First-principles data

Formula & System & Method & Remark & ¹⁷O C_Q [MHz] & Electric-field-gradient (EFG) asymmetry η \\
\hline
underdense amorphous InGaZnO4 of density 5.24 g/cm³ & O atom (bonded to 2 Ga and 1 Zn at 1.83 to 1.93 Å), melt-quench model no. 8, without defects & r²SCAN & such values missed their lab check; a learned potential made the glass & 4.39 & 0.71 \\